Computed values

r2SCAN on HSE06 geometries run on gallium mononitride (GaN), defect pair of an As-on-N substitution and a Fe-on-Ga substitution, charge +1, spin 2, about C3v symmetry, nucleus: Ga with 4 N at 1.94 to 2.00 Å, 4.66 Å from the atom with the most spin (remark: may be spin-contaminated) finished: C_Q(⁶⁹Ga) = 12.7 MHz, Voronoi spin population of the atom = 0.002 electrons
r2SCAN+rVV10//rev-vdW-DF2 run on MoOCl adsorbed on Si-terminated Mo3Si(110) precovered with 14.8 Si per nm², 1.35 nm² cell (remark: the same calculation in rev-vdW-DF2 missed its lab check on clean surfaces; an adsorbed state may be short-lived; the layer has a lower arrangement that the search missed) finished: ΔE_ads (negative for stable adsorption) = -5.21 eV, shift in adsorption energy vs. the clean surface (positive if weaker) = -0.11 eV
DFT-r2SCAN run on corundum (aluminum(III) oxide), defect pair of a C-on-Al substitution and an Y-on-Al substitution, charge +1, atom: Y with 6 O at 1.99 to 2.38 Å and 1 C at 3.12 Å, part of the defect finished: net Bader charge on Y in the ground state = 2.18 e
PBEsol on r2SCAN geometries run on TiSi (Pnma), Co migration by the vacancy mechanism, on Si's site, paired with a vacancy of Si, axes b < c < a (remark: not checked against measurements; activation energies built on it missed their lab check) finished: migration energy along [010] = 2.79 eV, upper bound on the 3D migration barrier = 2.95 eV, highest transition-state energy among the impurity hops, referenced to the ground-state impurity–vacancy complex = 1.10 eV
PW6B95-D3(BJ)//ωB97X-D3(BJ) run on product complex of the gas-phase protolysis Hf(N(CH3)2)4 + (CH3)3CNH2 → Hf((CH3)3CNH)(N(CH3)2)3 + HN(CH3)2, spin multiplicity 1 (remark: not checked against measurements) finished: H − H(separated reactants) at 298 K = -62.9 kJ/mol
rev-vdW-DF2//r2SCAN+rVV10 run on Ti(NMe2)4 adsorbed on hydroxylated β-Ga2O3(010), with 5.8 terminal OH and 5.8 bridging OH per nm², coverage 0.73 per nm², reacted: TiC8H25N4 (with H from the surface, on O) (remark: not checked against measurements; other products may be lower) finished: reactive adsorption energy E_ads vs. gas-phase adsorbate (more negative = stronger binding) = -1.33 eV
rev-vdW-DF2 run on Ir(CH2CHCH2)3* dissociation to Ir(CH2CHCH2)2(CH2CHCH)* + H* on O/Ir(111) with 7.4 O atoms/nm², simulation cell of 1.61 nm² in the surface plane (remark: this method missed its lab check on clean surfaces' barriers; the barrier may be too low, as DFT didn't follow the whole path) finished: E_a from the adsorbed reactant = 0.88 eV
r2SCAN+rVV10 run on 0.25 ML O(fcc)/Pt(111)-(2×2), C atom (in C9H9O3Ru; bonded to O and Ru) of the adsorbed product of the step Ru(dmbd)(CO)3 → C9H9O3Ru* + H* (Ru(dmbd)(CO)3 dissociates at a C-H bond of one of the diene's methyls; dmbd = 2,3-dimethylbutadiene), 0.94 nm⁻² coverage (remark: the program warned about the relaxation's electronic state; the product may have lower forms) finished: length of the C–O bond = 1.14 Å, length of the C–Ru bond = 1.86 Å, vertical position with respect to the top non-H surface atom prior to adsorption = 2.6 Å
PBEsol (partly with r2SCAN force constants) + T-matrix run on elemental silicon (Si), W interstitial, charge state q = 0 (remark: not checked against measurements; from a small supercell, whose images affect the defect strongly) finished: lowest resonance frequency in phonon scattering from the phase shifts, including broad resonances = 5.2 THz
HISS run on rutile TiO2 (P42/mnm), Os on Ti's site, net spin 2 μB at charge +2 and 3 μB at charge +1 (remark: depends on the cell's size; the host also self-traps holes; such values missed their lab check) finished: vertical PL energy, valence band hole captured by the defect at q = +1 = 0.53 eV, vertical absorption energy for exciting a valence band electron to the defect at charge +2 = 2.43 eV
B3LYP-D4/C-PCM run on the aqueous cleavage of the Ta-O bond of TaO(OH)2-OTaO(OH)2 (a cluster model of Ta2O5) by HF, 1 further explicit water, etchant at 1 mol/L, a path on which the metal first binds the new group (remark: this method missed its lab check; the metal has fewer neighbors than in many solids, so may react far more easily than its film; the metal may hold too few waters; ωB97M-V's barriers on metals are below measured ones; forms with a further bridge, which can be much lower, were left out) finished: Gibbs free energy rise ΔG (25 °C, between the two barrier-defining points of ωB97M-V) = 56.4 kJ/mol
DFT-HSE06 run on monoclinic indium gallium zinc oxide (InGaZnO4) (P2/m, monoclinic), defect pair of a Li-on-Zn substitution and a Li-on-Zn substitution, ordered cation arrangement, net magnetization 1 μB (q = -1), 0 μB (q = -2) (remark: the pair isn't bound at some charges; such values missed their lab check) finished: effective phonon energy ħΩ in charge state -1, along the -1/-2 configuration coordinate = 23 meV, Franck–Condon shift d_FC in charge state -2, from the geometry of charge state -1 = 1.61 eV, Huang–Rhys factor S for relaxation in charge state -2 from the geometry of charge state -1 = 45, effective phonon energy ħΩ in charge state -2, along the -1/-2 configuration coordinate = 33 meV